[r²SCAN+SOC] Sr2PtIn3Ga4 [P-4m2]: formation energy from the elements = -0.49 eV/atom
[LDA] MnFe2Al4 [R-3m] (remark: not the ground state; doubtful: it includes the strain energy of another functional's geometry): formation energy from the elements = -0.26 eV/atom
[r²SCAN] NaAlSe2 [P-3m1]: formation energy from the elements = -1.17 eV/atom
[vdW-DF2] Ga5Al3NSb7 [Pmm2] (remark: doubtful: it includes the strain energy of another functional's geometry): formation energy from the elements = -0.08 eV/atom
[r²SCAN] YRu4Si6 [I-42m]: formation energy from the elements = -0.58 eV/atom
[PBEsol] Ba2Ag2S2Se [C2/m]: formation energy from the elements = -1.22 eV/atom
[HSE06] Ag4AlSnSb2 [P-4m2] (remark: doubtful: it includes the strain energy of another functional's geometry): formation energy from the elements = 0.11 eV/atom
[PBEsol] InLu5N6 [C2/m]: formation energy from the elements = -1.57 eV/atom